diamond-cubic germanium in Fd-3m, #227, Ca_i, in the lowest-energy configuration along its migration path / DFT-HSE06 (remark: the same calculation in r2SCAN missed its lab check) / V_rel (q = +2, E_F = VBM): 29.6 Å3 / defect relaxation volume in charge state +2 at E_F = E_CBM: 45.8 Å3
ThCr2Si2-type SrCo2Si2, r2SCAN-relaxed structure / DFT-HSE06 / G/A (ballistic) across (001): 0.367 ×10¹⁵ S/m² / G/A (ballistic) across (100): 0.299 ×10¹⁵ S/m² / G/A (ballistic) across (110): 0.307 ×10¹⁵ S/m² / G/A (ballistic) across (101): 0.333 ×10¹⁵ S/m² / G/A (ballistic) across (111): 0.319 ×10¹⁵ S/m²
reaction 9 NiSi2(s) + Ni(tmeda)Cl2(g) → 1/2 Si3N4(s) + 10 NiSi(s) + 6 SiC(s) + 1/2 SiCl4(g) + 8 H2(g), tmeda: tetramethylethylenediamine / r²SCAN+rVV10//rev-vdW-DF2 (remark: this method missed its lab check, putting depositions too far uphill) / reaction energy from total electronic energies: -6.21 eV / reaction free energy at 200 °C with each gas at 1 bar: -11.88 eV / reaction free energy at 300 °C with each gas at 1 bar: -12.68 eV / reaction free energy at 400 °C with each gas at 1 bar: -13.50 eV
amorphous InGaZnO4 (a-InGaZnO4), O atom (neighbours Ga at 1.82 Å (which has 3 O), Ga at 1.83 Å (4 O), In at 2.17 Å (6 O); 2.75 Å from the defect) at an O vacancy (charge +1; the missing O was bonded to 1 Ga and 3 Zn; nearest metals Ga at 1.6 Å, Zn at 2.0 Å, Zn at 2.7 Å, Zn at 2.8 Å and Ga at 3.6 Å) / DFT-r2SCAN (remark: a learned potential made the glass; this form is never the stable one in HSE06) / local s spin magnetization inside the PAW sphere: 0.003 electrons / α minus β p-electron population in the atom's PAW sphere: 0.055 electrons
isolated Au adatom on H-terminated Si(100)-(2×1) (one H per dimer atom) / transition-state theory on rev-vdW-DF2 (remark: the same calculation in r2SCAN+rVV10 missed its lab check on barriers; the prefactor is assumed, and may be tenfold off) / k_hop per path along the easiest direction (T = 25 °C): 0.027 s⁻¹ / k_hop per path along the easiest direction (T = 100 °C): 26 s⁻¹ / k_hop per path along the easiest direction (T = 250 °C): 71000 s⁻¹ / k_hop per path along the easiest direction (T = 400 °C): 6.1e+06 s⁻¹
polar orthorhombic zirconium dioxide, P_Zr / r²SCAN with HSE06 band edges (remark: such peaks were too low in GaN; this method missed its lab check on levels) / PL band maximum ħω_max for radiative capture of a VBM hole in charge state -1: 1.73 eV
α-quartz SiO2(0001) with 9.7 geminal silanols per nm², etch step (*O)2SiF(OH) + HF(g) + NH3(g) → (*O)2SiF2 + H2O(g) + NH3(g) (HF replacing OH, with NH3 as the proton's relay), 1.44 nm² cell / HSE06-D3(BJ)//r²SCAN+rVV10 with a CCSD(T) cluster correction (remark: r2SCAN+rVV10 missed its lab check on barriers; a higher saddle may lie on the way; a lower adsorbed state, with the proton already passed, may exist; a proton is already shared or passed in the adsorbed state; the saddle covers only a later part of the step; the saddle may be that of another motion) / ΔE‡ relative to the adsorbed reactants: 0.46 eV / overall activation barrier including desorption (largest uphill energy difference from any state to a later one): 1.10 eV
c-indium(III) oxide, Cu_In, charge +1, spin 3/2, on the In site with 6 O at a mean 2.18 Å, about C1 symmetry, nucleus: O with 1 Cu at 2.08 Å and 3 In at 2.16 to 2.22 Å, 2.08 Å from the atom with the most spin / r²SCAN on HSE06 geometries (remark: the ground state is unsure) / quadrupolar coupling constant χ of oxygen-17: -2.93 MHz / ∫(ρ↑ − ρ↓) dV over the atom's Voronoi cell: 0.156 electrons
an isolated pair of neutral Xe and Os atoms, lowest electronic state found, spin-unrestricted / scalar-relativistic CCSD(T) (remark: unlike r2SCAN's) / number of unpaired electrons (n_α − n_β) at r = 1.2 Å: 0.00
Cl at the Σ7 (321)[-111] symmetric tilt grain boundary in fcc Cu, 1.05 solute atoms per nm² / DFT-PBEsol (remark: the same calculation in r2SCAN missed its lab check) / ΔE_seg of the lowest-energy segregation site vs. the most stable bulk Cu site (negative = favourable): -0.93 eV
non-crystalline silicon oxycarbide containing 9 atom % C but no H (simulation cell Si42C10O64), reaction Si-O + NH3 → Si-NH2 + H-O of one molecule with one Si-O bond, breaking one 1.68 Å bond picked so that both TS and product lie low in energy, where the target Si bonds to 3 O and 1 C and the outgoing O has 2 bonds to Si meeting at 125° / r²SCAN+rVV10 (remark: not checked against measurements; the glass is a bond-switching model) / pre-reaction complex (PRC) formation energy from the free gas molecule and the empty glass host: -0.88 eV
wurtzite AlN with Mg on 4.17% of the cation sites and Ti on 4.17% of the cation sites, stress-free, one quasi-random Al44Mg2Ti2N48 cell, lowest unconstrained path found for polarization reversal in 48 formula units / HSE06 on r²SCAN+rVV10 geometries (remark: not checked against measurements) / switching barrier E_b: 85.1 meV per formula unit